Calculated properties

Crystal, Symmetry, System, Method, Result
W2Se3S, -, "atomically thin sheet, biaxial in-plane strain ε = +1%", PBEsol, average nearest-neighbor distance 2.466 Å; thickness d from the bottommost to the topmost atom 3.374 Å; shortest bond length from S to its first coordination sphere 2.402 Å; d_max from S to its first coordination shell 2.410 Å
InNO4, No. 154, "-3% strain along the [11-20] axis, no transverse cell relaxation", PBE, average nearest-neighbor distance 1.516 Å; shortest bond length from N to its first coordination sphere 1.373 Å; d_max from N to its first coordination shell 1.394 Å
W2MoO9, No. 65, "[001], [100] shear strain component = +3.38%", PBEsol, average nearest-neighbor distance 1.898 Å; shortest bond length from O to its first coordination sphere 1.895 Å; d_max from O to its first coordination shell 1.904 Å
Ti3IrSi4, No. 6, "ε_biax = +1% in the (001) plane, all other strains zero", r2SCAN, average nearest-neighbor distance 2.498 Å; shortest bond length from Ir to its first coordination sphere 2.498 Å; d_max from Ir to its first coordination shell 2.684 Å
MnOBr, -, sheet, r2SCAN, "average nearest-neighbor distance 2.148 Å; thickness d from the bottommost to the topmost atom 5.447 Å; lattice constant a 3.402 Å; lattice parameter b 3.806 Å; ⟨d_NN⟩ (Mn site, 4-fold coordination) 2.033 Å"
Al3PAs2, No. 44, "+2% strain along the [010] axis, no transverse cell relaxation", PBEsol, average nearest-neighbor distance 2.416 Å; shortest bond length from Al to its first coordination sphere 2.394 Å; d_max from Al to its first coordination shell 2.481 Å
Ga3AlO6, No. 8, "+1.5% strain along the [001] axis, no transverse cell relaxation", PBE, average nearest-neighbor distance 1.861 Å; shortest bond length from Ga to its first coordination sphere 1.847 Å; d_max from Ga to its first coordination shell 2.137 Å
SrAl2HfO6, Imm2, on the lattice of BaAl2HfO6, PBEsol, "average nearest-neighbor distance 1.987 Å; ⟨d_NN⟩ (Sr site, 12-fold coordination) 2.724 Å"
WMoO6, -, "atomically thin sheet, biaxial in-plane strain ε = -0.75%", PBE, average nearest-neighbor distance 1.800 Å; thickness d from the bottommost to the topmost atom 6.547 Å; shortest bond length from Mo to its first coordination sphere 1.674 Å; d_max from Mo to its first coordination shell 1.674 Å
CdZn3S3Se, No. 156, lattice fixed to that of MgZn3S3Se, PBEsol, "average nearest-neighbor distance 2.334 Å; ⟨d_NN⟩ (Cd site, 4-fold coordination) 2.489 Å"
PbO, -, "sheet, on the lattice of SnO", PBE, "average nearest-neighbor distance 2.306 Å; thickness d from the bottommost to the topmost atom 2.541 Å; ⟨d_NN⟩ (Pb site, 4-fold coordination) 2.306 Å"
Li6CS, P-6m2, "+3% biaxial strain in the (0001) plane, other dimensions held", PBE, average nearest-neighbor distance 2.203 Å; shortest bond length from S to its first coordination sphere 2.374 Å; d_max from S to its first coordination shell 2.835 Å